Calculated properties

- Ti bulk diffusion in Mo (bcc): PBEsol (remark: the same calculation in r2SCAN missed its lab check) Ti_Mo–V_Mo pair migration barrier 1.40 eV